HSE06 predicts that a Sr-on-Hf substitution adjacent to the O vacancy (Sr(Hf)–V(O)) in HZO (HfZrO4) [Pc] (polar orthorhombic phase, Hf and Zr in alternate (001) planes, charge -1, spin 1/2, on the O site with 2 Hf and 1 Zr at a mean 2.11 Å, about C1 symmetry, nucleus: O with 2 Hf at 2.12 to 2.24 Å and 2 Zr at 2.15 to 2.21 Å, 2.21 Å from the atom with the most spin) has an oxygen-17 hyperfine interaction tensor eigenvalue closest to zero of -10.4 MHz, a ¹⁷O principal hyperfine coupling constant (middle by magnitude) of -10.5 MHz, a largest-magnitude principal value of the ¹⁷O hyperfine tensor of -15.0 MHz and an A_iso^core(¹⁷O) of 0.84 MHz.
HSE06 gives Ni on Al's site in α-Al2O3 [R-3c] (charge -2, spin 1/2, about C1 symmetry, nucleus: O with 3 Al at 1.78 to 1.86 Å and 1 Ni at 1.98 Å, 1.98 Å from the atom with the most spin) an oxygen-17 hyperfine interaction tensor eigenvalue closest to zero of -6.60 MHz, a ¹⁷O principal hyperfine coupling constant (middle by magnitude) of -7.44 MHz, a largest-magnitude principal value of the ¹⁷O hyperfine tensor of -15.2 MHz and an A_iso^core(¹⁷O) of 1.01 MHz.
HSE06 gives a Ti-on-Hf substitution adjacent to interstitial O (Ti(Hf)–O(i)) in monoclinic hafnium oxide [P21/c] (charge +1, spin 1/2, about C1 symmetry, nucleus: O with 2 Hf at 2.05 to 2.07 Å and 1 Ti at 2.08 Å, 3.19 Å from the atom with the most spin) an oxygen-17 hyperfine interaction tensor eigenvalue closest to zero of -1.16 MHz, a ¹⁷O principal hyperfine coupling constant (middle by magnitude) of -1.45 MHz, a largest-magnitude principal value of the ¹⁷O hyperfine tensor of -8.87 MHz and an A_iso^core(¹⁷O) of 1.97 MHz.
HSE06 gives an Ir-on-Zr substitution (Ir(Zr)) in monoclinic zirconia [P21/c] (charge +1, spin 1, about C1 symmetry, nucleus: O with 1 Ir at 2.05 Å and 3 Zr at 2.22 to 2.52 Å, 2.05 Å from the atom with the most spin) (remark: the ground state is unsure) an oxygen-17 hyperfine interaction tensor eigenvalue closest to zero of 1.65 MHz, a ¹⁷O principal hyperfine coupling constant (middle by magnitude) of 3.28 MHz, a largest-magnitude principal value of the ¹⁷O hyperfine tensor of -15.3 MHz and an A_iso^core(¹⁷O) of 3.95 MHz.